Computed values

* hexagonal Hf2S (dihafnium sulfide) (#194), (10-10) surface plane, 8.8 Å thick layer: PET-OMAD-S (machine-learned potential) surface energy per unit area 1.97 J m⁻²
* Hf5Zr (P-6m2), (11-20) surface, 9.5 Å film: DFT-r2SCAN (remark: doubtful: it includes the strain energy of another functional's geometry) surface energy per unit area 1.93 J m⁻²
* monoclinic As4 Hf1 Mo1 (#8), (010) surface plane, 10.1 Å thick layer: MACE-MPA-0 (machine-learned potential) surface energy per unit area 1.28 J m⁻²
* CdIn2 (C2/m), (001) surface, 15.2 Å film: DFT-PBEsol surface energy per unit area 0.39 J m⁻²
* orthorhombic Ba1 Hf1 Te3 (#62), (100) surface plane, 8.0 Å thick layer: DFT-PBE (remark: doubtful: it includes the strain energy of another functional's geometry) surface energy per unit area 0.34 J m⁻²
* tetragonal Ga1 N3 Sc2 (#139), (001) surface plane, 19.7 Å thick layer: DFT-PBEsol surface energy per unit area 1.07 J m⁻²
* α-quartz silica (#154), (0001) surface plane, 5.5 Å thick layer: SevenNet-0 (machine-learned potential) surface energy per unit area 2.22 J m⁻²; vs expt.: SiO2 (quartz, P3121): mean surface energy = 0.78 J/m² (powder)
* trigonal Al3 Ni1 Pt1 (#156), (11-20) surface plane, 8.3 Å thick layer: DFT-PBEsol (remark: doubtful: it includes the strain energy of another functional's geometry) surface energy per unit area 1.84 J m⁻²